Computed values

- monoclinic HgCd4ZnTe2Se4 [#5]: r²SCAN+rVV10 formation energy from the elements -0.59 eV atom⁻¹
- cubic W(AsO3)(AsO4) [#198], point defect V(O)⁰: r²SCAN+U total magnetic moment change ΔM upon vacancy formation 0.00 Bohr magnetons
- monoclinic GdAg8Cd3InSn3Te12S4 [#6]: r²SCAN+rVV10 (remark: the magnetic order is undecided) maximum local magnetic moment 6.98 Bohr magnetons, magnetic polarization J 0.08 T, energy advantage of parallel spin alignment over the best alternative arrangement -1 meV per magnetic atom
- Cu5Nb4O12 [C2/m]: r2SCAN meta-GGA atomic volume 13.5 Å^3/atom
- rhombohedral LuMo(PO4)3 [#161]: r2SCAN meta-GGA elastic shear modulus 23 GPa, E 65 GPa
- spinel ZnCo2O4 (100), on: anion: r²SCAN+U H adsorption energy at an anion site -2.08 eV
- tetragonal Ta2NbW2Re4 (110) [#139]: r2SCAN meta-GGA electron work function 4.74 eV
- rhombohedral (SF6)(F2) [#148], (01-12) face: r²SCAN+rVV10 (remark: perhaps lowered by a distortion) surface energy σ 0.07 J m⁻²
- monoclinic BaCu2O4 [#12]: HSE06 hybrid DFT calculated smallest direct band-gap energy Eg,dir 3.21 eV
- tetragonal BaPdSnSe4 [#140]: r2SCAN meta-GGA density ρ 5.47 g/cm^3, atomization energy per atom 3.27 eV atom⁻¹, DOS(EF) 0.586 per eV per atom
- PbCdTeO6 [P312], (0001) surface, atoms: as cut: r²SCAN+rVV10 E_vac − E_VBM (semilocal DFT) 5.26 eV, semilocal electron affinity χ = E_vac − EC 4.07 eV
- tetragonal Ba2PtH4 [#139]: r²SCAN+rVV10 elastic shear modulus 15 GPa, E 40 GPa